| compound | space group | theory | heat of formation [eV/atom] |
|---|---|---|---|
| Mn<sub>3</sub>AlAs<sub>3</sub> | Cm | r2SCAN+rVV10 | -0.4 |
| Ni<sub>3</sub>GeS<sub>5</sub> | P3m1 | r2SCAN+rVV10 | -0.4 |
| WNi<sub>3</sub>Cu<sub>2</sub> | Amm2 | r²SCAN | 0.1 |
| Nd<sub>2</sub>CoMnO<sub>6</sub> | C2/m | r2SCAN+U | -2.8 |
| BaLa<sub>5</sub>Ir<sub>3</sub> | Pnma | r²SCAN | -0.6 |
| CuInGe<sub>2</sub>P<sub>4</sub> | P-3m1 | r2SCAN+rVV10 | 0.1 |
| FeNb<sub>3</sub>Se<sub>8</sub> | P-3m1 | r2SCAN+rVV10 | -0.8 |
| CuBiSb<sub>2</sub> | P-3 | r2SCAN+rVV10 | 0.0 |
| SrNb2 | P21/m | r²SCAN | 0.1 |
| TiNbAs | Pnma | r²SCAN | -0.8 |
| Cu<sub>2</sub>Zn<sub>3</sub>S<sub>4</sub> | P-4m2 | r2SCAN+rVV10 | -0.6 |
| LaTi<sub>4</sub>Pd<sub>2</sub> | R-3m | r²SCAN | -0.3 |
| La<sub>2</sub>CuTiO<sub>6</sub> | P2/c | HSE | -2.9 |
| CoMoSe<sub>4</sub> | Cm | r2SCAN+rVV10 | -0.5 |
| ScHg2Sn | P4/mmm, No. 123 | r2SCAN+rVV10 | -0.4 |
| Li<sub>2</sub>V(PO<sub>4</sub>)F<sub>2</sub> | Pnma | HSE | -2.8 |